Computed values

Crystal; Space group; Theory; Remark; Energy relative to the composition-weighted average of RhPSe and RhPS in their P213 forms [meV per atom]
Rh4P4Se3S; R3, No. 146; HSE03; doubtful: it includes the strain energy of another functional's geometry; 10.68